Calculated properties

gaseous Nb((CH3)3CNH)(N(CH3)2)3I | ωB97X-D3(BJ) | total dipole moment: 5.86 D
amorphous mixed oxide of indium, gallium and zinc in the atomic proportions 2:1:3, In atom (bonded to 6 O at 2.15 to 2.30 Å), pristine, quenched model 4 | HSE06 on r2SCAN geometries (remark: such values missed their lab check, which had only other elements; a learned potential made the glass) | QCC C_Q for In-115: 169 MHz
amorphous In-Ga oxide (In:Ga = 1:1), Ga atom (neighbours O at 1.84, 1.89, 1.92 and 2.01 Å; H at 1.71 Å; nearest metal Ga at 2.90 Å; 1.71 Å from the defect) at interstitial H (charge -1; as H on metal; nearest metals Ga at 1.7 Å, Ga at 2.0 Å, In at 3.1 Å, In at 3.1 Å and In at 3.3 Å) | HSE06 ΔSCF on r2SCAN geometries (remark: not checked against measurements; a learned potential made the glass; usually not the lowest form at this charge; without the cell's charged background, about 0.2 eV higher per unit of positive charge) | Ga 2p chemical shift in binding energy, referenced to the average of all Ga sites in the defect-free film: -0.31 eV
single Au adatom on Cu(110) with both in-plane lattice constants reduced by 1.5% | GGA-PBEsol (remark: not checked against measurements) | adatom migration barrier for hopping in the most favorable direction: 0.426 eV | activation energy for surface diffusion by hopping, second-lowest-barrier direction: 1.096 eV | surface exchange barrier: 0.321 eV
ordered Hf$_{0.5}$Zr$_{0.5}$O$_{2}$ (space group Pc), N interstitial defect ($\mathrm{N_{i}}$), M$_{tot}$ = 0 μ_B at q = -1, M$_{tot}$ = 1 μ_B at q = -2 | DD-r2SCAN (remark: one charge is never the lowest (negative U); from an extrapolated curve; such barriers missed their lab check, and real ones can be far lower) | classical e⁻ capture barrier (CCD curve crossing, q$_{initial}$ = -1): 0.20 eV | non-radiative electron-capture barrier by Marcus theory, starting from charge state -1: 0.12 eV
wurtzite GaN co-doped with Zn (16.7% of cation sites) and Si (16.7% of cation sites), (0001) film, in-plane biaxial strain +2%, a single quasi-random Ga$_{32}$Zn$_{8}$Si$_{8}$N$_{48}$ configuration, best (lowest) unconstrained path found for reversing P in 48 f.u. | LDA (remark: not checked against measurements) | ΔE$_{sw}$ (switching barrier): 98.4 meV per formula unit
reaction Si$_{3}$H$_{8}$* → SiH$_{3}$SiH$_{2}$* + SiH$_{3}$* on the Co/Si termination of CoSi(100) precovered by CO at 3.4 per nm², lateral cell area: 1.17 nm² | RPBE//rev-vdW-DF2 (remark: it may split as it lands; the barrier may be too low, as DFT didn't follow the whole path) | forward barrier E$_{a}$,fwd, referenced to the adsorbed reactant: 0.55 eV
gas-phase ligand exchange Ir(acac)(CO)2 + Zn(C2H5)2 → Ir(C2H5)(CO)2 + Zn(C2H5)(acac), acac: acetylacetonate | PBE0-D3(BJ) on a saddle from the learned potential OrbMol-v2 (remark: not checked against measurements; DFT didn't confirm this saddle) | E$_{el}$(TS) − ΣE_el(isolated reactants) for the singlet path: -18.8 kJ mol⁻¹
amorphous mixed oxide of indium, gallium and zinc in the atomic proportions 10:1:1, O atom (bonded to 4 In; 3.96 Å from the defect) at an O vacancy holding one H (charge -1; as H on metal; the missing O was bonded to 4 In; nearest metals In at 2.0 Å, In at 2.0 Å, In at 2.5 Å, In at 2.5 Å and Zn at 3.4 Å) | r²SCAN (remark: not checked against measurements; a learned potential made the glass; it may ionize in a larger cell; metals trap two of the electrons, and in HSE06 such forms are almost never as stable as charge +1; without the cell's charged background, about 0.2 eV higher per unit of positive charge; with the core hole its sign may differ) | initial-state contribution to the O 1s binding energy shift from the average over O atoms in the defect-free film: -0.01 eV | O 1s binding energy shift without final-state effects, relative to the same atom in the absence of the defect: -0.05 eV
near-interface O vacancy in Al$_{2}$SiO$_{5}$/GaN(0001), interface 2: N-polar GaN (000$\bar{1}$) vs. amorphous Al$_{2}$SiO$_{5}$, site 3.3 Å inside the Al$_{2}$SiO$_{5}$, bonded to 1 Al + 1 Si | r²SCAN (remark: one site in one model; a metastable level in HSE06; a nearby site is lower; a lower state of another sort isn't counted; the same calculation in HSE06 missed its lab check) | +1/0 trap level above the GaN valence band edge: 1.34 eV
amorphous oxide of Ga and Zn in the atomic ratio 5:1, O atom (of a hydroxyl; neighbours Ga at 2.08 Å (which has 5 O), Ga at 2.10 Å (5 O), Ga at 2.14 Å (5 O); H at 0.970 Å; 0.97 Å from the defect) at interstitial H (charge +1; as a hydroxyl; nearest metals Ga at 2.5 Å, Ga at 2.5 Å, Zn at 2.5 Å, Zn at 2.5 Å and Ga at 2.6 Å), 1 eV broadening, energies calibrated against the measured ZnO peak | r2SCAN with a full core hole (remark: not checked against measurements; a learned potential made the glass; includes a lasting rearrangement of the glass) | O K-edge σ$_{abs}$ at peak 1 of 4: 1.84 Mb | absolute height of the 2nd of 4 peaks in the oxygen K-edge absorption spectrum: 0.71 Mb | O K-edge NEXAFS cross section at the 3rd of 4 maxima: 0.54 Mb | O K-edge NEXAFS peak height (absolute cross section, 4th of 4 peaks): 0.52 Mb
gas-phase dissociative ionization e⁻ + WCl5(NMe3) → WCl5 + NMe3⁺ + 2 e⁻ | B2GP-PLYP-D3(BJ)//ωB97X-D3(BJ) (remark: not checked against measurements) | thermodynamic threshold (T = 0 K): 8.93 eV
Y$_{3}$Al$_{5}$O$_{12}$ garnet, Cl interstitial defect ($\mathrm{Cl_{i}}$) | G0W0 from r2SCAN + r2SCAN relaxation energies (remark: a lower state may be missing; a charge may not be stable; the host's gap may be too narrow; the guest may have taken a host atom's site; not converged with the cell's size; not checked against measurements) | (2+/+) CTL above the VBM: 1.16 eV
pristine β-Si$_{3}$N$_{4}$(0001), surface N atom (bonded to 2 Si, and to Al of the adsorbate; 0.2 Å below the adsorbate-free surface's top heavy atom; N-Si 1.68 to 1.70 Å, N-adsorbate Al 1.98 Å) beside the adsorbed product of the step AlMe2(OiPr) → AlMe(OiPr)* + Me*, surface coverage 0.67 nm⁻² | r2SCAN ΔSCF on r2SCAN+rVV10 geometries (remark: its lab check passed, but had no case like this; the surface is metastable, as it has a lower form; the product may have lower forms) | N 1s binding energy (referenced to the vacuum level of the adsorbate-free surface, calibrated to one measured line): 401.92 eV | N 1s binding energy shift relative to the substrate peak: -0.72 eV | initial-state term of ΔE$_{B}$(N 1s) relative to the substrate line: -0.72 eV | final-state relaxation term in BE(N 1s) − BE(substrate N 1s): 0.00 eV
amorphous oxide of In and Zn in the atomic ratio 1:2, O atom (neighbours In at 2.05 Å (which has 4 O), In at 2.15 Å (5 O), In at 2.27 Å (5 O); 2.35 Å from the defect) at an O vacancy (charge +2; the missing O was bonded to 2 In and 2 Zn; nearest metals Zn at 2.2 Å, In at 2.5 Å, Zn at 2.6 Å, In at 2.6 Å and Zn at 3.3 Å), 1 eV broadening, energies calibrated against the measured ZnO peak | r2SCAN with a full core hole (remark: not checked against measurements; a learned potential made the glass) | O K-edge σ$_{abs}$ at peak 1 of 4: 1.02 Mb | absolute height of the 2nd of 4 peaks in the oxygen K-edge absorption spectrum: 0.66 Mb | O K-edge NEXAFS cross section at the 3rd of 4 maxima: 0.81 Mb | O K-edge NEXAFS peak height (absolute cross section, 4th of 4 peaks): 0.32 Mb
SiH$_{2}$I$_{2}$/NbSi$_{2}$(10$\bar{1}$2) (Si termination, N(CH$_{3}$)$_{2}$ precoverage 3.9 nm⁻²), lateral cell area: 1.53 nm² | rev-vdW-DF2 (remark: this method missed its lab check on clean surfaces; an adsorbed state may be short-lived; it may split as it lands) | adsorption energy, with more negative values meaning stronger binding: -0.38 eV
F-covered Ge(001)-2×1, reaction H(g) + F* → HF(g) (abstraction by a radical) at a surface Ge atom, 2.56 nm² cell | rev-vdW-DF2//r2SCAN+rVV10 (remark: not checked against measurements) | energy of the separated products relative to the separated reactants: -1.55 eV
ZnF$_{2}$(110) plus one ZnF$_{2}$ unit, reaction Zn* + F* + SiBr4(g) → ZnBr* + SiFBr3(g) at the added Zn atom (originally bonded to 5 F), A = 1.65 nm² per surface cell | HSE06-D3(BJ)//r2SCAN+rVV10 (remark: not checked against measurements) | reaction energy ΔE for taking up the ligand: -1.13 eV
A-type lanthanum(III) oxide, Si-N pair ($\mathrm{Si_{La}}$–$\mathrm{N_{O}}$), charge -2, at a 6-fold site of O, C1 but nearly Cs symmetry, local vibrational mode: the 3rd highest of 3, mainly a stretch of O-Si | r²SCAN | mode kinetic energy fraction on O at 1.76 Å from the defect Si atom (higher value of 2 such neighbors): 0.44 | fraction of the mode's kinetic energy localized on the defect's Si atom: 0.31 | kinetic energy distribution (KED) fraction for the more weakly contributing of 2 O atoms located 1.76 Å from the defect Si: 0.06 | fractional contribution to the mode kinetic energy from an O atom in the neighbourhood of the defect: 0.02 | tilt of the defect Si atom's oscillation direction away from the c-axis: 30 degrees
ZrO$_{2}$:Ce (6.25 cat%) in the monoclinic P21/c phase, film constrained in plane to the (001) net of the polar phase, biaxially strained by +2%, own lowest-energy orientation, alloy modeled by one Zr$_{30}$Ce$_{2}$O$_{64}$ SQS | GGA-PBEsol (remark: not checked against measurements) | energy difference from the polar Pca2_1 film, E − E$_{film}$(Pca2_1): -70.5 meV per formula unit
single Bi adatom at a square-microfacet (A-type) step on the Zn(0001) surface | transition-state theory on PBEsol with r2SCAN+rVV10's prefactor (remark: the same calculation in r2SCAN+rVV10 missed its lab check on barriers; only a scale, as the barrier is under 3 kT) | per-path rate constant for interlayer hopping down the step at 25 °C: 3.5e+11 s⁻¹ | per-path rate constant for interlayer hopping down the step at 100 °C: 4.6e+11 s⁻¹ | per-path rate constant for interlayer hopping down the step at 250 °C: 6.3e+11 s⁻¹ | per-path rate constant for interlayer hopping down the step at 400 °C: 7.5e+11 s⁻¹
gallium(III) nitride, P-F pair ($\mathrm{P_{N}}$–$\mathrm{F_{N}}$), charge +1, spin 1/2, about C1 symmetry, nucleus: N with 4 Ga at 1.92 to 1.96 Å, 3.43 Å from the atom with the most spin, mean of 2 alike | DD-PBE0 on HSE06 geometries (remark: this charge is never the stable one) | a$_{iso}$(¹⁴N): 18.7 MHz | ¹⁴N anisotropic hyperfine constant b (A∥ = a + 2b): 2.84 MHz | local spin population from Voronoi analysis: 0.061 electrons
Ga vacancy near the SiO$_{2}$/GaN interface, polar faces, 5.9 Å into the GaN from interface 1 (Ga-face (0001) GaN against SiO$_{2}$), site bonded to 4 N | HISS (remark: one site in one model; a metastable level in HSE06; the defect moves or rebonds away from this site; a broken-symmetry spin state; the same calculation in HSE06 missed its lab check) | +2/+1 trap level above the GaN valence band edge: 0.38 eV
magnesia, N-B pair ($\mathrm{N_{O}}$–$\mathrm{B_{Mg}}$), charge +1, spin 1/2, about Cs symmetry, nucleus: B with 2 O at 1.41 Å, 1 N at 1.44 Å and 3 Mg at 2.43 to 2.47 Å, part of the defect, 1.44 Å from the atom with the most spin | HSE (remark: this charge is never the stable one; in a test radical the isotropic part was over 25% off the all-electron value) | isotropic ¹¹B hyperfine coupling constant: -29.2 MHz | dipolar hyperfine coupling T of ¹¹B (A∥ = a$_{iso}$ + 2T): 3.97 MHz